{"compound": "F_O point defect in a-Al2O3 sandwiched by Ru(0001) contacts", "system": "4.3 Å from the electrode's outer plane at interface 1, in the amorphous Al2O3, at a site bonded to 3 Al, 10.5×10¹³ per cm²", "method": "LAK", "remark": "one site in one model; another charge is nearly as low", "electrons donated by the defect to the electrode (Bader)": 0.52, "Bader effective charge of the F atom (negative = electrons gained) [e]": -0.93}